Calculated properties

At the LDA level, Sr2Ca2Mg2SbAsP2 (Cm) shows a mean electron effective mass of 0.30 m_e.

According to PBEsol, In$_{2}$GeBr$_{2}$I$_{2}$ (No. 12) has a mean electron effective mass of 0.49 m_e.